Computed values

compound, symmetry, system, theory, result
HgGaBr4, "P-1, no. 2", pressure: 3 GPa, r²SCAN+D3(BJ), maximum first-shell bond length around mercury 2.636 Å; relative volume variation -13.44 %
H2HgNCl, "Pmma, no. 51", -0.5% axial strain in the [010] direction, HSE06+D3, maximum first-shell bond length around mercury 2.086 Å